DFT (PBEsol) gives Ba1 Cu1 Ga2 Pd1(1 1 0) (P4/nmm) (4.4 Å thick) a surface energy of 0.8 J/m². HSE06 hybrid DFT gives As4 B2 In3 P1(1 0 0) (Imm2) (7.6 Å thick) (remark: doubtful: it includes the strain energy of another functional's geometry) a surface energy of 0.4 J/m². r2SCAN meta-GGA gives B1 Mg3 N3(1 1 0) (P4/mmm) (6.5 Å thick) a surface energy of 0.8 J/m². HSE06 hybrid DFT gives Co3 Ge1 Ni1 Si1(1 0 0) (Pmn2_1) (5.5 Å thick) (remark: doubtful: it includes the strain energy of another functional's geometry) a surface energy of 1.4 J/m². HSE06 hybrid DFT predicts that C1 Hf2 N3 Nb2(1 1 0) (P2/m) (10.7 Å thick) (remark: doubtful: it includes the strain energy of another functional's geometry) has a surface energy of 2.1 J/m². DFT (PBEsol) gives Ir4 Ni1(1 0 0) (I4/m) (11.9 Å thick) a surface energy of 3.5 J/m². DFT (PBEsol) predicts that the (010) surface of KO3I (P21/m) (6.4 Å film) has a surface energy of 0.2 J/m². r2SCAN meta-GGA predicts that Cu3 Mg2 P1(10-10) (P6_3/mmc) (4.3 Å thick) has a surface energy of 1.2 J/m². HSE06 hybrid DFT predicts that As4 Bi1 La5(1 1 0) (I4/mmm) (9.3 Å thick) (remark: doubtful: it includes the strain energy of another functional's geometry) has a surface energy of 0.5 J/m². r2SCAN+D3(BJ)-ATM+SOC gives As2 Ir1 Sc6(10-10) (P-62m) (12.6 Å thick) (remark: doubtful: it includes the strain energy of another functional's geometry) a surface energy of 1.1 J/m². DFT (PBEsol) predicts that the (100) surface of SrNiAgGe (P4/nmm) (7.9 Å film) has a surface energy of 0.8 J/m². r2SCAN meta-GGA predicts that the (010) surface of In2AlAs3 (Imm2) (18.9 Å film) has a surface energy of 0.6 J/m². r2SCAN meta-GGA predicts that Na1 O1(1 1 0) (Cmce) (8.6 Å thick) has a surface energy of 0.6 J/m². HSE06 hybrid DFT predicts that Au4 Rh1 Y5(1 1 0) (P4/mmm) (9.9 Å thick) (remark: doubtful: it includes the strain energy of another functional's geometry) has a surface energy of 1.0 J/m². OFR2 predicts that Al2 As5 B1 Ga2(11-20) (R3m) (7.8 Å thick) (remark: doubtful: it includes the strain energy of another functional's geometry) has a surface energy of 0.7 J/m². DFT (PBEsol) predicts that B1 Ru1(1 0 0) (Immm) (4.3 Å thick) has a surface energy of 3.0 J/m². r2SCAN+D4 predicts that Ga1 In2 Sr4(10-11) (R-3m) (9.5 Å thick) has a surface energy of 0.7 J/m². DFT (PBEsol) predicts that Co4 Cu1 Ni8(1 0 0) (C2/m) (7.7 Å thick) has a surface energy of 2.9 J/m². r2SCAN meta-GGA gives the (010) surface of NbVC (C2/m) (6.0 Å film) a surface energy of 3.1 J/m². mBEEF gives Ba1 C2(0 1 0) (C2/c) (9.4 Å thick) (remark: doubtful: it includes the strain energy of another functional's geometry) a surface energy of 0.6 J/m². r2SCAN meta-GGA predicts that Ir1 Sb2(0 1 0) (P2_1/c) (9.8 Å thick) has a surface energy of 1.2 J/m². HSE06 hybrid DFT predicts that Ag2 Ba1 In1 Se4(1 0 0) (I-42m) (7.2 Å thick) (remark: doubtful: it includes the strain energy of another functional's geometry) has a surface energy of 0.3 J/m². MACE-MPA-0 (machine-learned potential) predicts that Fe1 Pt1 Sb2 Ti2(1 1 0) (I-42d) (6.4 Å thick) has a surface energy of 1.4 J/m². PET-MAD-S 1.6 (machine-learned potential) gives the (010) surface of Hg3STe2 (Imm2) (13.4 Å film) a surface energy of 0.2 J/m². SevenNet-l3i5 (machine-learned potential) predicts that Hg2 Mg1 Se3(1 0 0) (Imm2) (4.3 Å thick) has a surface energy of 0.2 J/m². SevenNet-l3i5 (machine-learned potential) predicts that Ge2 Si2 Ta1 W1(1 1 0) (P4/mmm) (9.3 Å thick) has a surface energy of 1.3 J/m². BEEF-vdW predicts that Ga1 Li1 Pt1 Zr1(1 1 0) (F-43m) (11.1 Å thick) (remark: doubtful: it includes the strain energy of another functional's geometry) has a surface energy of 1.7 J/m². DFT (PBEsol) gives Ag1 Mg1 Pd1 Zr1(1 1 0) (F-43m) (18.6 Å thick) a surface energy of 1.4 J/m². MACE-MPA-0 (machine-learned potential) predicts that Nb1 Ti5 Zn6(0 0 1) (Immm) (17.8 Å thick) has a surface energy of 1.6 J/m². rMS-RPBEl predicts that Cl6 Nb1 Rb2(1 1 1) (Fm-3m) (23.0 Å thick) (remark: doubtful: it includes the strain energy of another functional's geometry) has a surface energy of 0.0 J/m². HSE12+SOC gives C2 Ge1 In1 Sc4(11-20) (P-6m2) (8.2 Å thick) (remark: doubtful: it includes the strain energy of another functional's geometry) a surface energy of 1.6 J/m². PET-OMat-S (machine-learned potential) gives B1 Ni6 Sc2(1 1 1) (Fm-3m) (4.3 Å thick) a surface energy of 1.7 J/m².